- rhombohedral In5As4Sb in R3m, under uniaxial strain of +0.75% in the [11-20] direction: HSE calculated band gap 0.00 eV